When a substrate-free layer, 1.13 nm thick, parallel to the (112) plane of NbAs in #109 (10 atomic layers, unlike faces with the top one Nb-terminated, with 3.2 F atoms/nm² adsorbed in an ordered layer on the top face) is calculated with DFT-r2SCAN (remark: magnetic here, unlike the bulk, perhaps spuriously), the height of F above the film's highest atom is 1.38 Å and the shortest distance from adsorbed F to Nb is 2.16 Å.